DFT results

| formula | case | functional | remark | E$_{seg}$ vs. substitutional solute in bulk CoSi (E$_{seg}$ < 0: segregation favored) [eV] |
|---|---|---|---|---|
| Al substituting for Co at the B20 CoSi(001)/O-terminated α-quartz SiO$_{2}$(0001) coincidence interface | solute occupying an Co site 1.7 Å from the interface plane, one per 1.54 nm², surface cells matched 8:7, rotated by 0°, SiO$_{2}$ strained 2.9% and 1.8% | DFT (r2SCAN) | not checked against measurements; an idealized interface, with no sites tried inside the SiO2; the partner has distorted; the host has moments that may be an artifact; the interface was relaxed in a higher electronic state | -2.44 |
| Co substituting for Si at the coincidence interface of B20 CoSi(001) with TiN(001) | substituting for Si 3.3 Å from the interface plane, one antisite atom per 0.77 nm², matched at 4:9 surface cells, rotated by 0°, TiN strained by -2.4% and -2.4% | DFT (r2SCAN) | not checked against measurements; an idealized interface, with no sites tried inside the TiN; the host has moments that may be an artifact; the interface was relaxed in a higher electronic state | -0.60 |